Computed values

DFT (LDA) run on monoclinic Mo1 Se6 Ti2 (C2/m) finished: D(E) averaged from about 0.2 eV below to about 0.2 eV above EF = 0.621 states/eV per atom